Calculated properties

BaAuIn2 [Cmcm], (010) surface
functional: r2SCAN
work function φ: 2.10 eV

tetragonal Nb4FeP(100) slab [P4/mcc]
functional: r2SCAN
work function φ: 4.12 eV

hexagonal MgAu2Ga(10-10) slab [P63/mmc]
functional: r2SCAN
work function φ: 4.15 eV

tetragonal Ti2Ga2Al(121) slab [P4/m]
functional: r2SCAN
work function φ: 4.41 eV